Simulation summary

YZr2N3 [I4/mmm], interstitial Ga | r²SCAN (remark: with one N atom pushed out of its site) | volume that one added Ga atom takes up 26.0 Å³
Zr₄MgN₅ [I4/m, tetragonal], gallium interstitial defect | r²SCAN (remark: with one N atom pushed out of its site) | volume that one added Ga atom takes up 25.5 Å³
AlBa₄Si₃ [Pmm2, orthorhombic], gallium interstitial defect | r²SCAN (remark: with one Si atom pushed out of its site) | volume that one added Ga atom takes up 48.1 Å³